MS1 predicts that tetragonal ZrTiSi2O8 (I-4m2) has a mixing enthalpy with respect to I41/amd ZrSiO4 and I41/amd TiSiO4 of 20.59 meV per atom.